Simulation summary

SCAN predicts that cubic InAg2Ti (space group Fm-3m) has an energy of formation of -0.05 eV per atom.

HSE predicts that tetragonal LiAu4 (space group I4/mmm) has an energy of formation of -0.19 eV per atom.

DFT-LDA predicts that tetragonal VAgLiKTe4 (space group I-4) has an energy of formation of -0.38 eV per atom.

GGA-PBEsol gives monoclinic Ca3Sr2BaSi2Cl4 (space group C2) (remark: doubtful: it relaxed to a cell whose proportions differ from the given one's by over 8%) an energy of formation of -1.43 eV per atom.

HSE predicts that CaIn4Zn2 (space group I4/mmm) has an energy of formation of -0.17 eV per atom.

r²SCAN predicts that Nb2GaAl3 (space group R-3m) has an energy of formation of -0.33 eV per atom.

AM05 gives orthorhombic Na2KH2F (space group Amm2) (remark: doubtful: it includes the strain energy of another functional's geometry) an energy of formation of -0.94 eV per atom.

r²SCAN predicts that Ba2Cu2STeSe (space group Cm) has an energy of formation of -1.35 eV per atom.

r²SCAN predicts that Ca2O2Cl3 (space group C2/m) has an energy of formation of -2.09 eV per atom.

PET-MAD-S 1.6 (machine-learned potential) gives cubic HgLi2Se (space group Fm-3m) an energy of formation of -0.74 eV per atom.

AM05 gives monoclinic In2B2PSbAs2 (space group Pm) an energy of formation of 0.23 eV per atom.

r²SCAN+rVV10 predicts that rhombohedral H4SnNI3 (space group R3) has an energy of formation of -0.60 eV per atom.

r²SCAN gives trigonal InCo2Ge2 (space group P-3m1) an energy of formation of 0.07 eV per atom.

r²SCAN predicts that Ba6HfO8 (space group Fm-3m) has an energy of formation of -3.06 eV per atom.

PET-OMat-S (machine-learned potential) gives orthorhombic Ir6Lu2YCa3 (space group Cmmm) an energy of formation of -0.52 eV per atom.

DFT-LDA gives tetragonal TiHfSi (space group P4/nmm) an energy of formation of -0.81 eV per atom.

r²SCAN+D4 predicts that Al4Te3SeAt4 (space group P1) (remark: doubtful: it includes the strain energy of another functional's geometry) has an energy of formation of -0.72 eV per atom.

BLYP predicts that monoclinic TiTaZrSi6 (space group P2) has an energy of formation of -0.20 eV per atom.

r²SCAN+rVV10 gives Nb3W3AlSn (space group R3) an energy of formation of -0.07 eV per atom.

BEEF-vdW gives rhombohedral ZnPdLuYO6 (space group R3) an energy of formation of -2.15 eV per atom.

GGA-PBEsol gives tetragonal CoRuSrAs2 (space group I-4m2) an energy of formation of -0.65 eV per atom.

r²SCAN gives Ta5MoCN5 (space group P3m1) an energy of formation of -1.02 eV per atom.

TM gives tetragonal Al4NiGe (space group P4/mmm) an energy of formation of -0.18 eV per atom.

SOGGA11 predicts that Y2Zr2GeSi (space group P4mm) has an energy of formation of -0.84 eV per atom.

r²SCAN+rVV10 predicts that rhombohedral VNiF6 (space group R-3) (remark: not the ground state; doubtful: the run may have ended in a false, metastable or unconverged electronic or spin state) has an energy of formation of -2.81 eV per atom.

BEEF-vdW predicts that orthorhombic Ni2Co2AgNb (space group Imm2) has an energy of formation of -0.02 eV per atom.

DFT-LDA gives AlGaPSb (space group Cc) (remark: doubtful: it includes the strain energy of another functional's geometry) an energy of formation of -0.28 eV per atom.

GGA-PBEsol predicts that orthorhombic Cd2Mg2Se3S (space group Pmm2) has an energy of formation of -0.89 eV per atom.

r²SCAN predicts that triclinic InAlLi2SeS3 (space group P1) has an energy of formation of -1.28 eV per atom.

r²SCAN gives orthorhombic AuLaBaS3 (space group Cmcm) an energy of formation of -1.90 eV per atom.

MS1 gives orthorhombic Al2B3As3Sb2 (space group Imm2) (remark: doubtful: it includes the strain energy of another functional's geometry) an energy of formation of 0.12 eV per atom.

DFT-LDA predicts that monoclinic Zn3AgKO4 (space group Cm) has an energy of formation of -1.32 eV per atom.